Computed values

HSE run on PbZnTe2, neutral Te vacancy (next to 3 Pb) in a sheet, 36-atom cell finished: calculated max. energy gap near EF = 0.845 eV, calculated energy separation between the highest filled and lowest empty states = 0.845 eV
HSE run on YInAl6N8 (Pm) finished: calculated max. energy gap near EF = 3.237 eV, calculated energy separation between the highest filled and lowest empty states = 3.237 eV